Relaxed structures from a DFT study of interstitial N in SiC (P63mc)

They can include metastable forms and reference structures, such as a clean host or a free molecule. Learned potentials proposed many of the starting structures, and made any amorphous part.

A periodic cell (C48NSi48, charge +2, net moment 1 μB), relaxed in HSE06 with forces of up to 0.57 eV/Å left:
97
Lattice="0 0 10.0772 9.2335 5.3309 0 0 10.6619 0" pbc="T T T"
Si 4.625 7.984 -0.001
Si 4.641 13.314 0.001
C 0.014 10.567 1.78
C 1.546 2.639 1.875
C 0.015 5.313 1.885
C 3.094 5.31 1.882
C 6.171 5.318 1.88
C 1.557 7.964 1.865
C 4.636 7.978 1.887
C 7.715 7.971 1.873
C 3.091 10.648 1.88
C 6.169 10.641 1.882
C 4.626 13.309 1.888
C 7.705 13.295 1.865
Si 0.012 1.672 2.22
Si 1.553 4.433 2.5
Si 4.631 4.426 2.507
Si 0.013 7.091 2.501
Si 3.097 7.086 2.501
Si 6.172 7.092 2.509
Si 1.565 9.728 2.47
Si 4.629 9.757 2.507
Si 7.708 9.766 2.499
Si 3.088 12.421 2.509
Si 6.163 12.418 2.501
Si 7.694 15.06 2.47
N 0.002 1.257 4.013
C 3.079 1.785 4.418
C 4.642 4.444 4.404
C 1.577 4.5 4.402
C 0.015 7.102 4.399
C 3.111 7.104 4.396
C 6.185 7.118 4.418
C 1.581 9.713 4.378
C 4.621 9.775 4.404
C 7.686 9.834 4.402
C 6.151 12.434 4.395
C 7.679 15.043 4.379
C 0.019 2.269 4.768
Si 6.177 5.326 5.036
Si 0.016 5.353 5.042
Si 3.137 5.362 5.038
Si 1.574 7.946 5.026
Si 4.616 8.005 5.037
Si 0.014 10.373 5.031
Si 3.087 10.655 5.037
Si 6.128 10.693 5.037
Si 4.648 13.337 5.038
Si 7.69 13.276 5.026
Si 1.771 2.847 5.171
Si 7.497 8.181 5.169
C 0.014 0.01 6.865
C 0.016 5.33 6.92
C 3.104 5.331 6.923
C 6.172 5.325 6.913
C 1.559 7.983 6.906
C 4.628 7.997 6.922
C 3.092 10.655 6.913
C 6.162 10.663 6.923
C 4.637 13.327 6.923
C 7.704 13.315 6.906
C 1.583 2.688 6.989
C 7.684 8.02 6.988
Si 7.694 6.212 7.538
Si 0.016 8.851 7.529
Si 1.57 11.541 7.538
Si 0.017 3.575 7.579
Si 3.137 3.574 7.597
Si 1.561 6.211 7.556
Si 4.638 6.222 7.558
Si 3.088 8.878 7.553
Si 6.13 8.905 7.595
Si 7.706 11.542 7.555
Si 4.628 11.551 7.558
Si 6.177 14.21 7.554
C 1.559 6.2 9.444
C 4.637 6.212 9.447
C 7.713 6.205 9.423
C 0.016 8.847 9.403
C 3.092 8.874 9.445
C 1.552 11.534 9.423
C 4.63 11.543 9.448
C 7.709 11.532 9.443
C 6.174 14.205 9.445
C 0.017 3.548 9.454
C 3.109 3.549 9.468
C 6.158 8.882 9.467
Si 1.564 2.655 10.041
Si 7.701 7.988 10.04
Si 0.015 10.61 9.99
Si 0.016 5.324 10.071
Si 3.099 5.325 10.075
Si 6.171 5.319 10.062
Si 1.557 7.974 10.053
Si 3.093 10.65 10.062
Si 6.166 10.658 10.075
Si 7.707 13.305 10.053

A periodic cell (C48NSi48, charge +1), relaxed in HSE06 with forces of up to 0.46 eV/Å left:
97
Lattice="0 0 10.0772 9.2335 5.3309 0 0 10.6619 0" pbc="T T T"
Si 3.099 5.325 0.003
Si 4.627 7.983 0.001
Si 4.638 13.317 0.006
C 0.015 10.55 1.772
C 1.528 2.632 1.88
C 0.013 5.315 1.886
C 3.089 5.306 1.885
C 6.172 5.316 1.881
C 1.559 7.96 1.862
C 4.635 7.977 1.887
C 7.709 7.981 1.869
C 3.09 10.649 1.881
C 6.163 10.644 1.877
C 4.621 13.309 1.891
C 7.703 13.291 1.862
Si 9.219 6.979 2.29
Si 1.544 4.421 2.508
Si 4.629 4.426 2.51
Si 0.014 7.09 2.503
Si 3.097 7.082 2.506
Si 6.179 7.093 2.514
Si 1.566 9.726 2.476
Si 4.627 9.756 2.508
Si 7.703 9.77 2.502
Si 3.071 12.424 2.518
Si 6.159 12.418 2.505
Si 7.699 15.058 2.476
N 9.184 6.548 3.976
C 3.069 1.78 4.425
C 4.643 4.446 4.405
C 1.569 4.492 4.408
C 0.019 7.103 4.399
C 3.123 7.091 4.401
C 6.198 7.121 4.417
C 1.604 9.681 4.378
C 4.624 9.773 4.403
C 7.665 9.876 4.398
C 6.138 12.445 4.397
C 7.685 15.023 4.379
C 0.012 2.276 4.765
Si 4.634 2.677 5.039
Si 3.13 5.348 5.039
Si 6.192 5.325 5.028
Si 0.012 5.355 5.037
Si 1.584 7.938 5.025
Si 4.633 8 5.034
Si 0.039 10.417 4.968
Si 3.087 10.649 5.032
Si 6.123 10.705 5.035
Si 7.69 13.277 5.024
Si 7.546 8.197 5.134
Si 1.717 2.811 5.186
C 0.023 0.023 6.84
C 0.017 5.331 6.92
C 3.106 5.331 6.927
C 6.177 5.326 6.911
C 1.566 7.983 6.907
C 4.632 7.996 6.921
C 3.095 10.657 6.915
C 6.162 10.666 6.923
C 4.637 13.331 6.927
C 7.709 13.316 6.906
C 1.595 2.698 7.02
C 7.689 8.025 6.982
Si 7.705 6.218 7.527
Si 0.022 8.868 7.509
Si 1.571 11.547 7.54
Si 0.019 3.574 7.584
Si 3.136 3.574 7.607
Si 1.562 6.213 7.554
Si 4.641 6.221 7.555
Si 3.095 8.88 7.552
Si 6.14 8.903 7.586
Si 7.707 11.545 7.554
Si 4.63 11.555 7.556
Si 6.18 14.21 7.552
C 1.56 6.201 9.444
C 4.638 6.211 9.448
C 7.717 6.207 9.421
C 0.02 8.85 9.389
C 3.095 8.876 9.445
C 1.554 11.536 9.428
C 4.629 11.546 9.448
C 7.709 11.532 9.443
C 6.176 14.205 9.447
C 0.015 3.551 9.459
C 3.108 3.552 9.479
C 6.158 8.882 9.462
Si 7.702 7.99 10.048
Si 0.017 10.611 9.994
Si 1.557 2.655 10.058
Si 0.017 5.324 10.074
Si 6.175 5.321 10.063
Si 1.558 7.976 10.051
Si 3.092 10.653 10.065
Si 6.164 10.657 10.072
Si 7.712 13.307 10.051

A periodic cell (C48NSi48, net moment 1 μB), relaxed in HSE06 with forces of up to 0.17 eV/Å left:
97
Lattice="0 0 10.0772 9.2335 5.3309 0 0 10.6619 0" pbc="T T T"
Si 0.016 5.32 0.003
Si 3.103 5.326 0.006
Si 4.628 7.988 0.009
Si 6.162 10.658 0.006
Si 4.636 13.318 0.009
C 0.015 10.533 1.747
C 1.538 2.638 1.873
C 0.015 5.309 1.891
C 3.093 5.308 1.886
C 6.174 5.317 1.88
C 1.561 7.954 1.864
C 4.639 7.977 1.894
C 7.723 7.971 1.872
C 3.088 10.647 1.88
C 6.169 10.639 1.886
C 4.623 13.307 1.893
C 7.702 13.285 1.864
Si 0.012 1.628 2.317
Si 1.55 4.421 2.525
Si 4.633 4.426 2.513
Si 0.013 7.085 2.507
Si 3.102 7.082 2.512
Si 6.193 7.094 2.522
Si 1.558 9.725 2.477
Si 4.627 9.759 2.514
Si 7.711 9.753 2.524
Si 3.068 12.424 2.522
Si 6.158 12.414 2.512
Si 7.703 15.056 2.478
N 0.005 1.158 3.935
C 3.059 1.788 4.423
C 4.643 4.449 4.407
C 1.604 4.539 4.417
C 0.015 7.102 4.402
C 3.137 7.107 4.404
C 6.204 7.12 4.423
C 1.594 9.67 4.379
C 4.621 9.779 4.407
C 7.658 9.872 4.417
C 6.127 12.44 4.404
C 7.67 14.998 4.38
C 0.016 2.287 4.721
Si 0.015 10.437 4.942
Si 4.619 2.678 5.036
Si 0.016 5.349 5.033
Si 6.195 5.322 5.024
Si 3.139 5.368 5.04
Si 1.586 7.938 5.023
Si 4.646 8.007 5.037
Si 3.071 10.653 5.024
Si 6.125 10.7 5.04
Si 7.679 13.268 5.024
Si 1.668 2.833 5.143
Si 7.597 8.167 5.143
C 0.016 0.019 6.832
C 0.015 5.331 6.922
C 3.11 5.341 6.932
C 6.177 5.329 6.91
C 1.562 7.981 6.907
C 4.632 8.003 6.927
C 3.087 10.659 6.91
C 6.153 10.672 6.932
C 4.633 13.334 6.927
C 7.702 13.312 6.907
C 1.597 2.71 7
C 7.668 8.041 7
Si 1.56 0.9 7.521
Si 7.707 6.231 7.521
Si 0.016 8.87 7.501
Si 3.089 8.883 7.549
Si 6.176 14.214 7.549
Si 0.016 3.568 7.578
Si 3.127 3.577 7.599
Si 1.56 6.211 7.555
Si 4.644 6.227 7.556
Si 6.14 8.908 7.599
Si 7.705 11.541 7.555
Si 4.621 11.558 7.556
C 1.56 6.199 9.447
C 7.717 6.207 9.417
C 0.016 8.84 9.38
C 3.093 8.875 9.446
C 1.549 11.537 9.417
C 4.625 11.546 9.45
C 7.707 11.53 9.447
C 6.174 14.206 9.446
C 0.017 3.551 9.46
C 3.112 3.556 9.475
C 4.641 6.216 9.45
C 6.154 8.887 9.475
Si 0.015 10.602 9.985
Si 1.56 2.657 10.057
Si 6.179 5.324 10.064
Si 1.554 7.975 10.053
Si 7.704 7.989 10.056
Si 3.085 10.655 10.064
Si 7.71 13.305 10.053

A periodic cell (C48NSi48, charge -1), relaxed in HSE06 with forces of up to 0.13 eV/Å left:
97
Lattice="0 0 10.0772 9.2335 5.3309 0 0 10.6619 0" pbc="T T T"
Si 0.011 5.329 0
Si 4.628 7.993 0.004
Si 4.631 13.323 0.004
C 9.221 15.563 1.756
C 1.576 2.766 1.876
C 0.01 5.332 1.89
C 3.135 5.327 1.879
C 6.184 5.326 1.875
C 1.609 7.888 1.871
C 4.646 7.986 1.892
C 7.693 8.061 1.886
C 6.122 10.65 1.88
C 3.058 10.655 1.874
C 7.651 13.206 1.857
C 4.607 13.312 1.891
Si 3.041 1.775 2.528
Si 4.644 4.428 2.516
Si 1.589 4.506 2.518
Si 0.014 7.097 2.508
Si 3.132 7.072 2.52
Si 6.2 7.107 2.532
Si 1.574 9.659 2.493
Si 4.602 9.763 2.516
Si 7.669 9.821 2.519
Si 6.122 12.398 2.515
Si 7.643 14.953 2.467
Si 0.031 2.155 2.699
N 0.155 0.527 2.808
C 3.066 1.791 4.424
C 1.58 4.502 4.417
C 4.636 4.451 4.411
C 0.013 7.118 4.406
C 3.117 7.11 4.415
C 6.19 7.124 4.426
C 1.589 9.715 4.389
C 4.626 9.786 4.411
C 7.68 9.831 4.416
C 6.15 12.449 4.409
C 7.687 15.08 4.357
C 0.013 2.041 4.574
Si 0.032 0.113 4.688
Si 4.621 2.675 5.033
Si 6.193 5.33 5.02
Si 0.014 5.353 5.031
Si 3.115 5.354 5.043
Si 1.565 7.989 5.037
Si 4.641 8.009 5.035
Si 3.069 10.657 5.026
Si 6.147 10.689 5.04
Si 7.704 13.339 5.021
Si 1.583 2.751 5.108
Si 7.679 8.084 5.106
C 0.014 0.017 6.837
C 4.632 2.674 6.924
C 0.012 5.336 6.92
C 3.103 5.34 6.931
C 6.179 5.336 6.913
C 1.556 7.987 6.919
C 4.629 8.005 6.926
C 3.084 10.665 6.92
C 6.156 10.671 6.928
C 7.705 13.327 6.906
C 1.577 2.696 6.975
C 7.682 8.026 6.973
Si 1.526 0.887 7.529
Si 7.737 6.219 7.527
Si 0.015 8.911 7.498
Si 7.704 11.554 7.545
Si 6.177 14.221 7.546
Si 0.013 3.564 7.566
Si 3.109 3.568 7.578
Si 1.555 6.218 7.554
Si 4.644 6.226 7.551
Si 3.085 8.888 7.551
Si 6.153 8.899 7.579
Si 4.618 11.559 7.553
C 1.542 0.893 9.449
C 1.559 6.199 9.445
C 4.64 6.221 9.444
C 7.717 6.224 9.444
C 0.013 8.841 9.4
C 3.089 8.879 9.449
C 7.7 11.53 9.436
C 4.62 11.551 9.446
C 6.172 14.212 9.445
C 0.012 3.562 9.455
C 3.105 3.556 9.462
C 6.159 8.886 9.464
Si 0.011 10.607 10.027
Si 1.547 2.677 10.074
Si 3.106 5.328 10.074
Si 6.181 5.332 10.066
Si 1.554 7.972 10.067
Si 7.713 8.001 10.076
Si 3.075 10.661 10.069
Si 6.154 10.659 10.072
Si 7.704 13.3 10.053

A periodic cell (C48NSi48, charge -3), relaxed in HSE06 with forces of up to 0.13 eV/Å left:
97
Lattice="0 0 10.0772 9.2335 5.3309 0 0 10.6619 0" pbc="T T T"
C 1.539 2.668 1.85
C 4.641 2.679 1.845
C 1.541 7.967 1.842
C 7.668 8.012 1.845
C 3.082 10.659 1.846
C 9.229 15.989 1.848
C -0.001 5.329 1.882
C 3.079 5.328 1.882
C 6.154 5.333 1.883
C 4.613 7.997 1.881
C 6.154 10.666 1.881
C 7.698 13.327 1.882
Si 1.537 4.424 2.532
Si 4.62 4.439 2.517
Si 7.706 4.45 2.53
Si 0.005 7.104 2.515
Si 3.073 7.102 2.515
Si 6.152 7.114 2.514
Si 9.21 7.118 2.472
Si 1.538 9.749 2.474
Si 4.601 9.782 2.531
Si 7.687 9.773 2.514
Si 3.096 12.448 2.477
Si 6.156 12.445 2.517
C 3.192 1.843 4.294
C 9.113 7.176 4.288
C 1.539 9.638 4.289
C 1.536 4.418 4.411
C 4.632 4.454 4.407
C 7.712 4.454 4.41
C 3.084 7.08 4.405
C 6.131 7.115 4.404
C 4.598 9.784 4.41
C 7.676 9.793 4.404
C 6.179 12.447 4.407
C 9.232 12.417 4.404
Si 0.008 5.31 5.022
Si 3.07 5.305 5.023
Si 6.177 5.336 5.022
Si 1.542 7.974 5.004
Si 4.6 8.014 5.021
Si 7.673 8.01 5.003
Si 6.132 10.668 5.022
Si 4.636 13.335 5.006
Si 7.715 13.346 5.022
Si 0.121 0.07 5.079
Si 1.535 2.521 5.082
Si 2.954 10.73 5.083
N 1.537 11.547 5.695
C 3.088 5.345 6.916
C 6.13 5.333 6.912
C 1.543 7.995 6.913
C 4.631 7.974 6.913
C 7.696 7.996 6.912
C 6.181 10.662 6.915
C 9.222 10.682 6.914
C 4.618 13.326 6.916
C 7.688 13.309 6.913
C 1.537 2.816 7.032
C 9.098 5.254 7.032
C 3.215 10.582 7.033
Si 1.544 11.547 7.425
Si 1.542 6.218 7.531
Si 4.613 6.219 7.538
Si 6.157 8.886 7.53
Si 7.696 11.552 7.538
Si 6.161 14.218 7.53
Si 3.08 3.578 7.566
Si 7.667 6.205 7.563
Si 3.106 8.866 7.564
Si 9.231 8.915 7.563
Si 4.647 11.536 7.566
Si 9.214 14.201 7.564
C 6.178 3.568 9.429
C 1.541 6.197 9.43
C 4.617 6.219 9.445
C 6.142 8.896 9.429
C 1.542 11.549 9.425
C 7.699 11.554 9.445
C 3.101 3.56 9.459
C 7.677 6.237 9.455
C 0.009 8.863 9.456
C 3.078 8.859 9.458
C 9.212 8.894 9.456
C 4.64 11.567 9.459
Si 0.01 0.008 10.04
Si 1.537 2.652 10.041
Si 3.071 10.667 10.038
Si 4.641 2.679 10.059
Si 3.081 5.323 10.074
Si 6.16 5.338 10.074
Si 1.541 7.971 10.057
Si 4.614 7.996 10.072
Si 7.675 8.009 10.06
Si 6.156 10.668 10.072
Si 9.231 10.655 10.073
Si 7.704 13.331 10.074

A periodic cell (C48NSi48, charge -2, net moment 1 μB), relaxed in HSE06:
97
Lattice="0 0 10.0772 9.2335 5.3309 0 0 10.6619 0" pbc="T T T"
C 9.229 5.329 1.846
C 1.532 7.961 1.838
C 7.66 8.007 1.838
C 1.533 2.665 1.857
C 3.075 5.323 1.884
C 6.153 5.329 1.877
C 4.608 7.995 1.881
C 3.076 10.655 1.857
C 6.149 10.662 1.884
C 9.229 10.655 1.882
C 4.622 13.328 1.873
C 7.693 13.326 1.877
Si 3.068 1.771 2.5
Si 1.532 4.425 2.53
Si 4.615 4.435 2.518
Si 7.701 4.446 2.516
Si 3.068 7.098 2.51
Si 6.145 7.109 2.51
Si 9.2 7.125 2.463
Si 1.537 9.737 2.463
Si 4.6 9.776 2.53
Si 7.682 9.77 2.51
Si 6.151 12.44 2.518
Si 9.23 12.429 2.51
C 9.104 7.179 4.283
C 1.536 9.626 4.284
C 3.125 1.804 4.356
C 1.53 4.421 4.416
C 4.624 4.439 4.41
C 7.708 4.45 4.399
C 3.077 7.076 4.401
C 6.123 7.107 4.401
C 4.594 9.775 4.416
C 7.667 9.788 4.401
C 6.158 12.445 4.41
C 9.219 12.411 4.401
Si 0.102 0.058 4.989
Si 3.072 5.306 5.026
Si 6.172 5.33 5.02
Si 1.533 7.958 5
Si 4.597 8 5.024
Si 7.658 8.009 5
Si 9.227 10.642 5.024
Si 6.132 10.668 5.026
Si 4.616 13.325 5.03
Si 7.704 13.341 5.02
Si 1.477 2.574 5.098
Si 2.968 10.653 5.098
N 1.523 0.879 5.695
C 6.16 5.333 6.912
C 3.102 5.355 6.917
C 1.555 7.997 6.908
C 4.637 7.979 6.914
C 7.704 8.009 6.907
C 6.19 10.669 6.917
C 9.23 10.686 6.914
C 4.622 13.329 6.927
C 7.699 13.328 6.912
C 1.548 2.827 7.034
C 9.177 5.298 6.967
C 3.223 10.587 7.034
Si 1.609 0.928 7.465
Si 1.55 6.22 7.535
Si 4.633 6.223 7.54
Si 7.697 6.227 7.541
Si 0.009 8.882 7.541
Si 6.162 8.892 7.534
Si 7.707 11.561 7.54
Si 6.167 14.221 7.54
Si 0.001 3.595 7.572
Si 3.094 3.597 7.574
Si 3.115 8.864 7.572
Si 4.663 11.541 7.574
C 1.552 0.895 9.426
C 1.543 6.203 9.431
C 4.623 6.221 9.444
C 7.691 6.231 9.437
C 0.009 8.876 9.437
C 6.144 8.895 9.43
C 7.701 11.555 9.444
C 6.17 14.223 9.439
C 3.102 3.564 9.463
C 3.079 8.863 9.46
C 9.216 8.895 9.46
C 4.64 11.565 9.463
Si 0.015 0.009 10.038
Si 1.542 2.662 10.049
Si 3.077 10.665 10.048
Si 0 5.328 10.074
Si 3.084 5.328 10.075
Si 6.163 5.336 10.067
Si 1.54 7.975 10.053
Si 4.615 7.996 10.073
Si 7.677 8.007 10.053
Si 6.158 10.667 10.075
Si 4.631 13.335 10.075
Si 7.704 13.331 10.067

A periodic cell (C48NSi48, charge +1, net moment 2 μB), relaxed in HSE06 with forces of up to 0.54 eV/Å left:
97
Lattice="0 0 10.0772 9.2335 5.3309 0 0 10.6619 0" pbc="T T T"
Si 0.015 5.32 0
Si 3.099 5.323 0.002
Si 4.627 7.984 0.005
Si 6.165 10.655 0.001
Si 4.639 13.317 0.003
C 0.016 10.547 1.76
C 1.545 2.632 1.88
C 0.013 5.306 1.89
C 3.093 5.305 1.884
C 6.173 5.317 1.879
C 1.559 7.954 1.862
C 4.632 7.977 1.891
C 7.717 7.965 1.878
C 3.091 10.647 1.879
C 6.167 10.64 1.883
C 4.629 13.308 1.889
C 7.705 13.287 1.861
Si 0.011 1.648 2.27
Si 1.551 4.425 2.517
Si 4.633 4.426 2.512
Si 0.013 7.084 2.504
Si 3.098 7.081 2.509
Si 6.175 7.093 2.517
Si 1.564 9.721 2.469
Si 4.629 9.756 2.513
Si 7.707 9.757 2.516
Si 3.086 12.422 2.516
Si 6.164 12.414 2.508
Si 7.698 15.053 2.469
N 9.229 6.524 3.972
C 3.069 1.791 4.421
C 4.64 4.449 4.407
C 1.594 4.523 4.413
C 0.016 7.107 4.401
C 3.122 7.11 4.402
C 6.194 7.121 4.423
C 1.587 9.704 4.375
C 4.623 9.781 4.407
C 7.672 9.851 4.414
C 6.141 12.438 4.4
C 7.673 15.026 4.375
C 0.021 2.273 4.731
Si 4.635 2.679 5.037
Si 6.184 5.324 5.03
Si 0.017 5.353 5.037
Si 3.135 5.368 5.04
Si 1.58 7.952 5.022
Si 4.629 8.011 5.037
Si 0.011 10.409 4.992
Si 3.083 10.658 5.032
Si 6.13 10.697 5.04
Si 7.684 13.277 5.022
Si 1.709 2.841 5.154
Si 7.56 8.169 5.156
C 0.015 0.015 6.852
C 0.015 5.332 6.922
C 3.108 5.338 6.928
C 6.173 5.328 6.911
C 1.561 7.984 6.903
C 4.631 8 6.925
C 3.091 10.659 6.914
C 6.156 10.668 6.928
C 4.634 13.335 6.925
C 7.705 13.316 6.903
C 1.589 2.703 6.993
C 7.673 8.033 6.994
Si 7.7 6.225 7.529
Si 0.018 8.86 7.516
Si 3.09 8.881 7.55
Si 1.566 11.556 7.529
Si 6.178 14.212 7.549
Si 0.015 3.572 7.579
Si 3.128 3.576 7.597
Si 1.561 6.212 7.553
Si 4.641 6.225 7.559
Si 6.136 8.908 7.598
Si 7.705 11.544 7.554
Si 4.626 11.559 7.556
C 1.558 6.197 9.444
C 7.716 6.204 9.421
C 0.019 8.843 9.391
C 3.093 8.873 9.445
C 1.552 11.534 9.421
C 4.629 11.546 9.449
C 7.708 11.53 9.443
C 6.176 14.205 9.444
C 0.015 3.548 9.459
C 3.108 3.55 9.472
C 4.637 6.212 9.451
C 6.156 8.883 9.472
Si 0.016 10.604 9.988
Si 7.711 13.304 10.05
Si 1.559 2.654 10.051
Si 6.174 5.321 10.062
Si 1.556 7.971 10.051
Si 7.701 7.986 10.051
Si 3.091 10.651 10.062

A periodic cell (C48NSi48, charge +3), relaxed in DD-RSH-CAM with forces of up to 0.14 eV/Å left:
97
Lattice="0 0 10.0772 9.2335 5.3309 0 0 10.6619 0" pbc="T T T"
N 8.803 15.742 1.5
C 1.581 2.705 1.886
C 4.619 2.668 1.89
C 0.005 5.346 1.889
C 3.074 5.344 1.877
C 6.106 5.339 1.871
C 1.542 8.006 1.89
C 4.631 7.994 1.889
C 7.707 7.996 1.89
C 3.13 10.679 1.885
C 6.162 10.653 1.875
C 7.674 13.281 1.87
C 0.405 0.239 2.205
Si 3.104 1.793 2.548
Si 4.57 4.437 2.527
Si 1.555 4.505 2.535
Si 3.105 7.092 2.527
Si 6.156 7.111 2.539
Si 4.677 9.756 2.535
Si 7.693 9.807 2.527
Si 6.126 12.403 2.527
Si 9.232 12.44 2.54
Si 7.418 4.284 2.558
Si 0.038 2.134 2.67
Si 1.865 9.627 2.669
C 3.081 1.779 4.429
C 1.545 4.449 4.419
C 4.613 4.443 4.412
C 7.698 4.448 4.38
C 0.002 7.108 4.421
C 3.084 7.105 4.414
C 6.158 7.113 4.42
C 4.624 9.776 4.419
C 7.696 9.783 4.414
C 6.152 12.439 4.412
C 0.007 1.812 4.468
C 1.57 9.762 4.467
Si 0.002 0.002 5.039
Si 4.623 2.671 5.05
Si 0.004 5.33 5.05
Si 6.138 5.342 5.038
Si 4.616 7.999 5.049
Si 7.694 13.311 5.036
Si 1.576 2.69 5.079
Si 3.084 5.332 5.054
Si 1.546 7.955 5.065
Si 7.665 8.025 5.065
Si 3.117 10.682 5.077
Si 6.16 10.668 5.051
C 1.543 2.67 6.948
C 4.617 2.666 6.93
C -0.001 5.33 6.93
C 3.075 5.328 6.934
C 6.144 5.327 6.912
C 9.226 5.327 6.926
C 1.547 7.984 6.93
C 4.616 7.998 6.928
C 7.688 8.011 6.93
C 3.085 10.661 6.946
C 6.152 10.661 6.931
C 7.683 13.321 6.91
Si 6.151 3.552 7.548
Si 7.659 6.238 7.505
Si 1.555 11.558 7.537
Si 9.23 14.175 7.504
Si -0.001 3.561 7.559
Si 3.088 3.557 7.566
Si 1.538 6.209 7.565
Si 4.607 6.223 7.551
Si 3.083 8.879 7.56
Si 6.146 8.89 7.564
Si 7.692 11.542 7.551
Si 4.625 11.557 7.565
C 6.149 3.552 9.445
C 4.603 6.219 9.445
C 7.649 6.236 9.41
C 7.687 11.539 9.444
C 9.223 14.167 9.409
C 1.522 0.878 9.468
C 3.074 3.548 9.459
C -0.001 3.558 9.454
C 1.533 6.22 9.46
C 3.079 8.881 9.455
C 6.155 8.88 9.459
C 4.609 11.551 9.458
Si 9.178 5.298 9.71
Si 6.117 5.322 10.047
Si 7.665 13.3 10.046
Si 1.529 2.68 10.063
Si 4.61 2.662 10.073
Si 3.07 5.329 10.064
Si 1.552 7.992 10.06
Si 4.62 7.991 10.071
Si 7.699 8.012 10.06
Si 3.086 10.646 10.061
Si 6.149 10.656 10.062
Si 9.227 10.667 10.072

A periodic cell (C48NSi48, charge +2, net moment 1 μB), relaxed in DD-RSH-CAM with forces of up to 0.56 eV/Å left:
97
Lattice="0 0 10.0772 9.2335 5.3309 0 0 10.6619 0" pbc="T T T"
Si 4.625 7.984 -0.001
Si 4.64 13.314 0.001
C 0.014 10.568 1.78
C 1.546 2.639 1.876
C 0.015 5.313 1.885
C 3.094 5.31 1.882
C 6.17 5.318 1.88
C 1.557 7.964 1.865
C 4.636 7.978 1.887
C 7.715 7.971 1.875
C 3.091 10.647 1.88
C 6.169 10.641 1.882
C 4.626 13.309 1.888
C 7.705 13.295 1.865
Si 0.012 1.672 2.223
Si 1.553 4.433 2.501
Si 4.631 4.426 2.507
Si 0.013 7.09 2.5
Si 3.097 7.087 2.501
Si 6.171 7.091 2.509
Si 1.566 9.728 2.469
Si 4.629 9.757 2.507
Si 7.708 9.766 2.5
Si 3.089 12.421 2.509
Si 6.163 12.418 2.501
Si 7.694 15.06 2.47
N 0.003 1.255 4.012
C 3.079 1.784 4.418
C 4.642 4.445 4.405
C 1.576 4.5 4.402
C 0.015 7.102 4.399
C 3.111 7.104 4.397
C 6.185 7.117 4.418
C 1.581 9.714 4.378
C 4.621 9.775 4.404
C 7.687 9.834 4.402
C 6.151 12.435 4.396
C 7.678 15.044 4.379
C 0.019 2.265 4.766
Si 6.176 5.326 5.037
Si 0.016 5.353 5.043
Si 3.136 5.362 5.038
Si 1.574 7.947 5.026
Si 4.616 8.005 5.037
Si 0.014 10.374 5.029
Si 3.087 10.656 5.037
Si 6.129 10.692 5.037
Si 4.648 13.337 5.038
Si 7.69 13.277 5.026
Si 1.769 2.846 5.169
Si 7.499 8.179 5.169
C 0.014 0.012 6.865
C 0.016 5.33 6.921
C 3.104 5.331 6.923
C 6.172 5.325 6.913
C 1.559 7.984 6.906
C 4.628 7.997 6.923
C 3.092 10.656 6.914
C 6.162 10.663 6.923
C 4.637 13.327 6.923
C 7.704 13.315 6.906
C 1.582 2.688 6.988
C 7.684 8.019 6.989
Si 7.694 6.213 7.538
Si 0.016 8.851 7.529
Si 1.571 11.542 7.538
Si 0.017 3.575 7.579
Si 3.136 3.573 7.596
Si 1.561 6.212 7.555
Si 4.637 6.222 7.557
Si 3.089 8.879 7.553
Si 6.131 8.905 7.595
Si 7.706 11.543 7.555
Si 4.629 11.551 7.558
Si 6.176 14.21 7.554
C 1.559 6.2 9.444
C 4.637 6.212 9.447
C 7.714 6.205 9.424
C 0.016 8.848 9.403
C 3.092 8.874 9.445
C 1.552 11.535 9.424
C 4.63 11.543 9.448
C 7.709 11.532 9.443
C 6.174 14.205 9.445
C 0.018 3.548 9.454
C 3.109 3.55 9.469
C 6.159 8.882 9.467
Si 1.564 2.655 10.041
Si 7.701 7.988 10.04
Si 0.015 10.61 9.99
Si 0.016 5.324 10.071
Si 3.099 5.325 10.075
Si 6.171 5.319 10.061
Si 1.557 7.974 10.052
Si 3.094 10.65 10.061
Si 6.166 10.657 10.075
Si 7.706 13.305 10.053
